According to Stillinger-Weber (force field), orthorhombic ZnCd₂SeTe₂ [Imm2] ((100) plane strained biaxially by +3%) has an energy relative to the unstrained cell of 13.82 meV/atom and a mean in-plane stress, positive in tension of 2.393 GPa.